Simulation summary

TASK predicts that a near-interface N dangling bond back-bonded to two Si for Si3N4 on Si(001) (Si side of interface 1, d = 0.6 Å) (remark: one site in one model; the same calculation in HSE06 failed its lab check) has a transition level above valence band of Si (0/-1) of 0.11 eV.
r2SCAN meta-GGA gives a Si dangling bond (backed by three Si, a centre of the Pb family) with added O near the interface of SiO2 on Si(001) (model 3) (0.9 Å into the Si from interface 1) (remark: one site in one model; one charge is only metastable; a lower structure may be missing; the passivant also bonds to other atoms; includes a wider rearrangement of the stack; its rebonding leaves an atom further out short of a bond; the same calculation in HSE06 missed its lab check) a transition level above valence band of Si (0/-1) of 0.92 eV.
HSE06 hybrid DFT predicts that near-interfacial nitrogen vacancy in the Si2N2O/Si(001) system (Si side of interface 1, d = 0.2 Å) (remark: one site in one model; the defect moves or rebonds away from this site; this method missed its lab check) has a transition level above valence band of Si (+1/0) of 0.65 eV.
HISS gives N_Si close to the Si4O5N2–Si(001) interface (Si side of interface 1, d = 7.3 Å) (remark: one site in one model; the same calculation in HSE06 missed its lab check) a transition level above valence band of Si (+1/0) of 0.25 eV and a transition level above valence band of Si (0/-1) of 1.23 eV.
HSE06 hybrid DFT predicts that interstitial H near the interfaces of the HfO2/SiO2/Si(001) structure (SiO2 on the top face of Si(001), in the amorphous SiO2 1.4 Å from interface 1, 2-fold Si-coordinated at charge +1, 1-fold at charge -1) (remark: one site in one model; its rebonding leaves an atom further out short of a bond; this method missed its lab check) has a transition level above valence band of Si (0/-1) of 0.84 eV, a transition level below conduction band of Si (0/-1) of 0.29 eV, a transition level above valence band of amorphous SiO2 (0/-1) of 4.69 eV, a transition level below conduction band of amorphous SiO2 (0/-1) of 2.78 eV, a transition level above valence band of amorphous HfO2 (0/-1) of 4.04 eV and a transition level below conduction band of amorphous HfO2 (0/-1) of 1.52 eV.
HISS gives a Si vacancy–H complex near the HfO2/Si(001) interface (at a depth of 3.1 Å in Si, measured from interface 1 between its upper (001) face and HfO2) (remark: one site in one model; a metastable level in HSE06; the passivant doesn't stay bonded at the defect; includes a wider rearrangement of the stack; the defect moves or rebonds away from this site; its depth differs with its charge; the same calculation in HSE06 missed its lab check) a transition level above valence band of Si (+1/0) of 1.11 eV.
TASK predicts that an O vacancy near an interface of the ZrO2/SiO2/Si(001) stack (0.8 Å into the a-SiO2 layer from interface 3, its second interface with ZrO2, bonded to 1 Si and 2 Zr) (remark: one site in one model; a nearby site is lower; a lower state of another sort isn't counted; not converged with the cell's size; the same calculation in HSE06 missed its lab check) has a transition level above valence band of Si (+2/0) of 0.17 eV.